Computed values

Q: What does EAM (force field) give for trigonal Pt7Cu5 (P3m1, No. 156)?
A: The Voigt–Reuss–Hill shear modulus is 50.22 GPa, the polycrystalline Young's modulus (Hill) is 138.2 GPa, the elastic stiffness c11 is 279.8 GPa, the elastic stiffness c12 is 183.9 GPa, the elastic stiffness c13 is 127.9 GPa and the elastic stiffness c33 is 244.1 GPa.

Task: estimate the MACE-MPA-0 (machine-learned potential) result for Hf4VCrN4 (Cm).
Answer: Voigt–Reuss–Hill shear modulus 112.1 GPa, polycrystalline Young's modulus (Hill) 285.8 GPa, ν (Hill average) 0.275, speed of sound (longitudinal, polycrystalline) 5.596 km s⁻¹, isotropic aggregate V_S 3.117 km s⁻¹ and Debye temperature from elastic constants 444.5 K

Q: What does PET-OMat-S (machine-learned potential) give for tetragonal ordered Sr0.25Ca0.75Mg (P4/mmm, No. 123)?
A: The Voigt–Reuss–Hill shear modulus is 12.53 GPa, the polycrystalline Young's modulus (Hill) is 31.64 GPa, the elastic stiffness c11 is 45.25 GPa, the elastic stiffness c12 is 2.83 GPa, the elastic stiffness c13 is 18.15 GPa and the elastic stiffness c33 is 30.81 GPa.

Task: estimate the MACE-MPA-0 (machine-learned potential) result for tetragonal LaAl5Sr4 (P4/mmm, No. 123).
Answer: Voigt–Reuss–Hill shear modulus 24.16 GPa, polycrystalline Young's modulus (Hill) 57.75 GPa, elastic stiffness c11 48.40 GPa, elastic stiffness c12 23.54 GPa, elastic stiffness c13 22.67 GPa and elastic stiffness c33 49.70 GPa

Task: estimate the SevenNet-l3i5 (machine-learned potential) result for monoclinic Cd2Ge2PAs3 (C2, No. 5).
Answer: Voigt–Reuss–Hill shear modulus 19.37 GPa, polycrystalline Young's modulus (Hill) 52.02 GPa, ν (Hill average) 0.343, speed of sound (longitudinal, polycrystalline) 3.992 km s⁻¹, isotropic aggregate V_S 1.950 km s⁻¹ and Debye temperature from elastic constants 221.6 K

Q: What does PET-OMat-S (machine-learned potential) give for tetragonal CuIr3Ti2Si4 (P-4m2, No. 115)?
A: The Voigt–Reuss–Hill shear modulus is 38.52 GPa, the polycrystalline Young's modulus (Hill) is 107.8 GPa, the elastic stiffness c11 is 187.7 GPa, the elastic stiffness c12 is 160.9 GPa, the elastic stiffness c13 is 152.0 GPa and the elastic stiffness c33 is 335.8 GPa.

Task: estimate the MACE-MPA-0 (machine-learned potential) result for orthorhombic Zn5Au (Cmmm, No. 65).
Answer: Voigt–Reuss–Hill shear modulus 16.96 GPa, polycrystalline Young's modulus (Hill) 47.59 GPa, ν (Hill average) 0.403, speed of sound (longitudinal, polycrystalline) 3.310 km s⁻¹, isotropic aggregate V_S 1.333 km s⁻¹ and Debye temperature from elastic constants 181.5 K

Q: What does SevenNet-0 (machine-learned potential) give for orthorhombic GdCN2F (Cmcm, No. 63)?
A: The Voigt–Reuss–Hill shear modulus is 38.07 GPa, the polycrystalline Young's modulus (Hill) is 99.60 GPa, the ν (Hill average) is 0.308, the speed of sound (longitudinal, polycrystalline) is 4.886 km s⁻¹, the isotropic aggregate V_S is 2.573 km s⁻¹ and the Debye temperature from elastic constants is 369.2 K.